Calculated properties

Crystal  Symmetry  Theory  Plasma frequency [eV]  Rms Fermi velocity [×10⁵ m/s]  Resistivity times mean free path [×10⁻¹⁶ Ω m²]  Lowest plasma frequency [eV]  Highest plasma frequency [eV]  Resistivity times mean free path along best axis [×10⁻¹⁶ Ω m²]
YRuGeSi  P21/m  DFT-r2SCAN  3.73  5.31  21.1  2.90  4.14  17.9
Zr2Co3Ni4  Fmmm  DFT-r2SCAN  3.38  3.09  14.2  3.05  3.55  12.7
Sc4RuIn  C2/c  DFT-r2SCAN  2.11  2.00  24.1  1.96  2.35  20.1
Mn5Sn  Cmmm  DFT-r2SCAN  3.49  4.02  17.2  2.62  3.85  14.6